DFT results

With LDA, we obtain for CMo2N2Nb in P-6m2 (-1% equibiaxial strain in (11-20)) a theoretical E_g of 0.00 eV.
Calculations on FeMnO3 in R3c with PET-OMat-S (machine-learned potential) yield a lowest ω_opt(Γ) (< 0 if imaginary) of -466.2 cm^-1.
Calculations on MnFe4B2Si in I4/mcm with PBE yield a lattice parameter along the a axis of 5.524 Å and a c of 10.27 Å.
Calculations on PtGe2 (platinum digermanide) in I4/mmm with PET-OMAD-S (machine-learned potential) yield a structural energy difference relative to the Pnnm form of 367.7 meV atom⁻¹.
Calculations on Au2Ti in I4/mmm with PBEsol (remark: without LO-TO splitting) yield a top zone-centre optical mode of 228 cm^-1.
With r²SCAN, we obtain for PtZnSn8 in C222 a DOS within ~0.2 eV of E_F of 0.403 states/eV per atom.
Calculations on Au3Bi4In in P-3m1 with PBEsol yield a heat of formation of -0.02 eV/atom.
With PBE, we obtain for ordered EuS0.5Te0.5 in P4/mmm a heat of formation of -1.84 eV/atom.
Calculations on CsN6Nb2 in Fd-3m (at 7.5 GPa) with PBE yield a DOS within ~0.4 eV of E_F of 0.896 states/eV per atom.
With PET-OMat-S (machine-learned potential), we obtain for Al2C2Hf3Pb3 in P-4m2 an average volume per atom of 22.7 A^3/atom.
With r²SCAN, we obtain for ordered Sc0.6Al0.4N in C2/m (+3% equibiaxial strain in (100)) a hole effective mass (harmonic mean over directions) of 0.457 m0 and a ⟨σ_∥⟩ (tension positive) of 13.06 GPa.
With PBEsol, we obtain for ordered Cd0.5Zn0.5SiO3 in R3 a G_H of 62.36 GPa, a polycrystalline Young's modulus (Hill) of 163.0 GPa, an elastic stiffness constant C11 of 375.9 GPa, an elastic stiffness constant C12 of 138.9 GPa and an elastic stiffness constant C13 of 55.14 GPa.
Calculations on ordered ReSe0.5Te1.5 in P3m1 with rev-vdW-DF2 yield a magnetic moment of 0.12 μB per atom.
With PBE, we obtain for ordered ZrGe0.5Si0.5O4 in R3m a heat of formation of -2.74 eV/atom.
With WC, we obtain for Co4HfSc in F-43m a DOS within ~0.2 eV of E_F of 1.083 states/eV per atom.
With r²SCAN, we obtain for Al3As3In2N2 in R3m a heat of formation of -0.34 eV/atom.
Calculations on In5PSb4 in R3m (-0.75% uniaxial strain along [0001]) with PBE (remark: doubtful) yield a DOS within ~0.2 eV of E_F of 0.047 states/eV per atom.
Calculations on ordered Si0.5Ge0.25Sn0.25 in R3m (-2.4% equibiaxial strain in (0001)) with PBEsol yield an average volume per atom of 23.1 A^3/atom.
Calculations on InGa2AlO6 in R3 (+1.5% biaxial strain in the (0001) plane, other dimensions held) with MACE-MPA-0 (machine-learned potential) yield a ΔE vs. the undeformed cell of 6.803 meV atom⁻¹ and a ⟨σ_∥⟩ (tension positive) of 6.766 GPa.
Calculations on GaN3ScY in I4mm with PET-OMAD-S (machine-learned potential) yield an average volume per atom of 12.0 A^3/atom.
With r²SCAN, we obtain for AlGa2N4Y in I-4 (-1.6% strain applied along the [001] axis) a m_e* of 0.26 m0.
Calculations on AuGe2SbTe5 in P3m1 (+1% equibiaxial strain in (0001)) with LDA yield a DOS within ~0.2 eV of E_F of 0.594 states/eV per atom.
Experiment gives Ba (Im-3m) a shear modulus of 5 GPa. Experiment gives Ba (bcc, Im-3m) a Young's modulus of 12.7 GPa. Calculations on Ba (barium) in Fm-3m with PBE yield a DOS within ~0.2 eV of E_F of 1.677 states/eV per atom, a mean magnitude of the group velocity on the Fermi surface of 2.679 10⁵ m/s, a G_H of 3.87 GPa, a polycrystalline Young's modulus (Hill) of 10.03 GPa, an elastic stiffness constant C11 of 9.19 GPa and an elastic stiffness constant C12 of 7.64 GPa.
Calculations on HgS in P3121 with LDA yield a DOS within ~0.2 eV of E_F of 0.365 states/eV per atom.
With LDA, we obtain for MoNi in P4/mmm (+0.8% biaxial strain in the (001) plane) a lowest ω_opt(Γ) (< 0 if imaginary) of 183.2 cm^-1.
Calculations on Sn5As3 in R3m with PBE yield a theoretical density of 6.504 g/cm^3, a mean NN distance of 2.837 Å, a lattice parameter along the a axis of 8.320 Å, a c of 10.46 Å and an average Sn-site bond length (first coordination sphere) of 2.964 Å.
Calculations on CoFe2Mn in Pmmm (-0.75% strain applied along the [100] axis) with WC yield a magnetic moment of 2.00 μB per atom.
Calculations on 2H-aluminum phosphide (+3% strain applied along the [1-100] axis) with PBE yield an average volume per atom of 21.2 A^3/atom.
With PBEsol, we obtain for Ga2In3N6Y in Amm2 an average volume per atom of 12.0 A^3/atom.
Calculations on a sheet of SnSiSSe3 (-1.2% biaxial strain in its plane) with r²SCAN yield a theoretical lowest direct band-gap energy E_dir of 1.025 eV.
Calculations on BaH2 (barium hydride) in Fm-3m with PBEsol (remark: without LO-TO splitting) yield a top zone-centre optical mode of 766 cm^-1.
Calculations on Ge3Pb in P3m1 with PBEsol yield an average volume per atom of 27.0 A^3/atom.